DFT results

formula  space group  case  functional  remark  result
α-NiS  P63/mmc  +3.6% biaxial strain in the (0001) plane  PBE  -  mean density of states in a window of roughly ±0.2 eV centred on E_F 0.764 states/eV per atom; mean Fermi velocity ⟨v_F⟩ 3.273 10⁵ m/s; strain energy per atom 23.43 meV/atom; direction-averaged in-plane stress σ_ip (positive for tension) 7.514 GPa
fluorite-type PtGa2  Fm-3m  -  rSCAN  -  mean density of states in a window of roughly ±0.2 eV centred on E_F 0.350 states/eV per atom; mean Fermi velocity ⟨v_F⟩ 11.45 10⁵ m/s
Fe2Co4InAl  R-3m  +3.6% biaxial strain in the (0001) plane  r2SCAN+rVV10  doubtful  mean density of states in a window of roughly ±0.2 eV centred on E_F 0.486 states/eV per atom; spin polarization ratio near the Fermi energy -28.24 %
C11b Cr2Al  -  -  optB88-vdW  -  mean density of states in a window of roughly ±0.2 eV centred on E_F 0.840 states/eV per atom; mean Fermi velocity ⟨v_F⟩ 2.750 10⁵ m/s
hexagonal Mg6AlSn  P-6m2  +0.75% (11-20) biaxial strain  PBE  -  mean density of states in a window of roughly ±0.2 eV centred on E_F 0.381 states/eV per atom; strain energy per atom 0.610 meV/atom; direction-averaged in-plane stress σ_ip (positive for tension) 0.562 GPa
tetragonal Bi2Pd  -  +1.2% (001) biaxial strain  PBE+D3(BJ)  -  mean density of states in a window of roughly ±0.2 eV centred on E_F 0.392 states/eV per atom; mean Fermi velocity ⟨v_F⟩ 8.882 10⁵ m/s; strain energy per atom 2.147 meV/atom; direction-averaged in-plane stress σ_ip (positive for tension) 1.280 GPa
Ga2NP  P-6m2  -  r2SCAN+D4  doubtful  mean density of states in a window of roughly ±0.2 eV centred on E_F 0.034 states/eV per atom
cubic double perovskite Ba2CaOsO6  -  under 12 GPa  PBEsol  -  mean density of states in a window of roughly ±0.2 eV centred on E_F 0.565 states/eV per atom; spin polarization ratio near the Fermi energy 41.47 %; maximum atom-resolved spin moment 0.718 μ_B